Simulation summary

1. NH2 on Ru(10-15) with 1.2 chd nm⁻² preadsorbed, 1.69 nm² cell, chd: 1,3-cyclohexadiene: rev-vdW-DF2 Bader charge on the adsorbate (net) -0.35 e, adsorption-induced work function change -0.18 eV, ω_max of the adsorbate (harmonic) 3435 cm^-1
2. reactant complex of the gas-phase silylation Ni(dmap)2 + SiH2Cl2 → Ni(SiHCl2)(dmap) + Hdmap, singlet; Hdmap: 1-dimethylamino-2-propanol, dmap: 1-dimethylamino-2-propoxide: ωB97X-D3(BJ) (remark: spin-contaminated) Ni-O internuclear distance for the bond broken in going from reactants to products 1.92 Å, Ni–O Mayer BO (bond cleaved in the reaction) 0.89, H-Si internuclear distance for the bond broken in going from reactants to products 1.48 Å, H–Si Mayer BO (bond cleaved in the reaction) 0.92, Ni–Si distance (bond formed in the reaction) 3.19 Å, Mayer bond index of the Ni-Si bond that the reaction creates 0.04
3. amorphous In-Ga oxide (In:Ga = 1:2), Ga atom (neighbours O at 1.91, 1.93, 1.94, 2.03, 2.09 and 2.20 Å; nearest metal Ga at 2.78 Å; 3.76 Å from the defect) at an O vacancy (charge +2; the missing O was bonded to 3 Ga; nearest metals Ga at 1.9 Å, Ga at 2.2 Å, Ga at 2.6 Å, In at 2.8 Å and Ga at 3.1 Å): HSE06 ΔSCF on r2SCAN geometries (remark: not checked against measurements; a learned potential made the glass; includes a lasting rearrangement of the glass; without the cell's charged background, about 0.2 eV higher per unit of positive charge) Ga 2p core-level binding energy shift relative to the Ga average in the defect-free film -0.10 eV
4. a Ga dangling bond (backed by two As and one O) with Ge in place of the Ga near the interface of Al2O3 on cation-terminated In0.5Ga0.5As(001), 0.3 Å into the In0.5Ga0.5As from interface 2, the lower cation-terminated (001) face of In0.5Ga0.5As against Al2O3: hybrid DFT (HSE06) (remark: one site in one model; the defect moves or rebonds away from this site) net spin moment, q = +2 0.00 μB, shortest bond distance from the Ge atom, to a neighbouring O, charge state +2 1.775 Å, atomic charge of Ge in the intrinsic atomic orbital basis, charge state +2 0.92 e
5. hydroxylated α-cristobalite SiO2(101) (single silanols, 4.9 OH/nm²), band of the torsion of OH bonded to Si (one mode per cell) at the reacting site before the step O-MoCl4* + BEt3 → O-MoEtCl3* + BEt2Cl (earlier: MoCl5 binds at O-H and loses Cl as HCl), 1.6 nm² cell: rev-vdW-DF2 (remark: such values missed their lab check in r2SCAN+rVV10) ν̃_harm 504 cm^-1
6. w-aluminium nitride, Ir substituting for Al, charge 0, spin 1, about C3v symmetry: r2SCAN on HSE06 geometries total spin population on the Al atoms 0.15 electrons, total spin population on the Ir atoms 1.19 electrons, total spin population on the N atoms 0.67 electrons
7. monoclinic zirconium(IV) oxide (No. 14), W substituting for Zr, charge -1, spin 3/2, about C1 symmetry, nucleus: Zr with 7 O at 2.05 to 2.27 Å, 3.18 Å from the atom with the most spin: DD-PBE0 on HSE06 geometries (remark: hardly checked against measurements for such a metal; the isotropic part is numerically unsure by about 3 MHz; the isotropic part lacks core polarization) ⁹¹Zr isotropic hyperfine coupling constant -3.85 MHz
8. SnS-type SnGeS2 monolayer, GeS side up and SnS side down, relaxed from a polar start: DFT (r2SCAN) (remark: not checked against measurements) a_armchair 4.660 Å, lattice constant along the zigzag (ZZ) axis 3.716 Å, thickness from atomic positions (z_max − z_min) 2.77 Å, polar shift of the metal sublattice along the armchair direction 0.655 Å, in-plane dipole moment per unit area (2D polarization) 482 pC/m, ΔV (vacuum above minus vacuum below) -0.446 V